| Compound | Symmetry | System | Method | Remark | Formation energy from the elements [eV/atom] | experimental value |
|---|---|---|---|---|---|---|
| Hf3VSc3N8 | R-3m | - | PBEsol | - | -1.83 | - |
| GaAl3Ca2Te8 | C2 | - | LDA | doubtful: it includes the strain energy of another functional's geometry | -0.65 | - |
| ordered Sn0.5Ge2.5C | Pmm2 | - | PBEsol+SOC | doubtful: it includes the strain energy of another functional's geometry | 0.45 | - |
| C5H3Cl2HgI2N | C2/c | - | r²SCAN+D3(BJ) | - | -0.20 | - |
| C4H8N2Te4 | C2/m | - | rVV10 | - | 0.15 | - |
| VCu2NaS4 | P-42m | - | PBEsol | - | -0.76 | - |
| CdCaBaP2 | Cmc21 | - | HSE06 | doubtful: it includes the strain energy of another functional's geometry | -1.04 | - |
| PdV4 | Fmmm | - | PBEsol | - | -0.09 | - |
| Zr4N5 | I4/m | - | PET-OMAD-S (machine-learned potential) | - | -1.75 | - |
| Ag2GaBiGeO6 | C2 | - | PBEsol | - | -1.14 | - |
| TiW3S7Te | P3m1 | - | LDA | doubtful: it includes the strain energy of another functional's geometry | -0.98 | - |
| CdPb4Te5 | P-6m2 | - | HSE06 | doubtful: it includes the strain energy of another functional's geometry | -0.35 | - |
| Au2AgPd4 | C2 | C2 ordered phase | PET-OMat-S (machine-learned potential) | - | -0.08 | - |
| ZnHgMg3S5 | R3m | - | LDA | doubtful: it includes the strain energy of another functional's geometry | -1.22 | - |
| FeS (iron(II) sulfide) | P63/mmc | - | r²SCAN+rVV10 | doubtful: a missing or small moment may come from starting with too little spin, or none | -0.22 | FeS (α, P-62c): formation enthalpy -95.06 kJ/mol (298.15 K) |
| TlCu7 | Fm-3m | - | r²SCAN | - | 0.17 | - |
| ordered ZrSb0.5P0.5 | P63/mmc | - | PBEsol | - | -1.24 | - |
| MoNbB2 | Amm2 | - | SCAN | doubtful: it includes the strain energy of another functional's geometry | -0.62 | - |
| Pu4LaCo3 | I4/mcm | - | BEEF-vdW | doubtful | -0.05 | - |
| Ag2Pd5Te | I4mm | - | HSE06 | - | -0.28 | - |
| UAsTe | P4/nmm | - | r²SCAN-L | doubtful: it includes the strain energy of another functional's geometry | -0.95 | - |
| Zr2ZnN | Cmcm | - | r²SCAN | - | -1.15 | - |
| MoNbO5 | Pmma | - | rMS-RPBEl | doubtful: it includes the strain energy of another functional's geometry | -2.00 | - |
| GaIn2KI4 | P2/m | - | PET-OMat-S (machine-learned potential) | - | -0.80 | - |
| OsCs2Cl2Br4 | I4/mmm | - | BLYP | doubtful: it includes the strain energy of another functional's geometry | -1.27 | - |
| Ni6TeSe7 | Cm | - | HSE06 | doubtful: it includes the strain energy of another functional's geometry | -0.25 | - |
| Ir6NbHf2Sc3 | Cmmm | - | BEEF-vdW | - | -0.88 | - |
| C4MnNO5 | C2/c | - | r²SCAN+D3(BJ) | - | -0.67 | - |
| TaNbV2S6 | R3 | - | PBEsol | - | -1.02 | - |
| Sn4Au3 | C2/m | - | PET-OMAD-S (machine-learned potential) | - | -0.19 | - |
| HfCdMg3O6 | R3m | - | LDA | doubtful: it includes the strain energy of another functional's geometry | -2.60 | - |
| Co4W2Nb | I4mm | - | PET-OMat-S (machine-learned potential) | - | 0.18 | - |